DFT results

According to r2SCAN meta-GGA, Hf1 Ir1 Pd1 Sc1(110) surface (space group F-43m) (11.5 Å slab) has a density of states within about 0.2 eV of the Fermi energy of 0.555 states/eV per atom.
At the SOGGA level, K2AgSb (space group Cmcm) shows a compression modulus of 20 GPa.
At the DFT (PBEsol) level, a neutral Ta-on-W antisite (TaW) (8-fold site) in Mo4 Ta1 W2 (space group I4mm) (35-atom host supercell, chemical potentials taken from the elemental phases) shows an E_f of -0.48 eV.
According to HSE12s, Cu1 Ga5 Pd6(001) surface (space group P2/m) (12.3 Å slab) has a work function of 4.73 eV.
According to MS-B86bl, Au2 In1 Sb1 (space group P4/mmm) has a calculated bandgap of 0.00 eV.
At the WC level, a slab cut parallel to the (110) plane of Fe1 Si2 (thickness ~8 Å, Co replacing the outermost Fe atoms) shows a work function of 4.91 eV.
According to HSE06 hybrid DFT, F6 Pb2 Sr1(001) surface (space group Immm) (18.6 Å slab) has a mean NN distance of 2.485 Å, a slab thickness d between the centres of the outermost atoms of 16.40 Å and a shortest nearest-neighbor distance of 2.403 Å.
At the optB88-vdW level, Ir3 V2 Zn1(101) surface (space group P4/mmm) (10.7 Å slab) shows a work function of 4.71 eV.
At the vdW-DF3-opt2 level, Ni1 Ru4 Y5(101) surface (space group P4/mmm) (13.2 Å slab) shows a work function of 3.47 eV.
At the vdW-DF-C09 level, a neutral native Sn interstitial (Sn_i) in Bi2 P1 Sn4 (space group R-3m) (28-atom host supercell, chemical potentials taken from the elemental phases) (remark: doubtful: it includes the strain energy of another functional's geometry) shows an E_f of 1.02 eV.
At the PET-MAD-S 1.6 (machine-learned potential) level, Cl6 Fr2 Ta1(111) surface (space group Fm-3m) (6.0 Å slab) shows a surface energy of 0.13 J/m².
According to DFT (PBEsol), a Re substitutional on Cd (ReCd) in rock salt CdSe (1/16 substitution) (remark: doubtful: the moment doesn't fit the electron count, so bands are partly filled on this k-mesh) has a calculated occupied-unoccupied gap of 0.000 eV.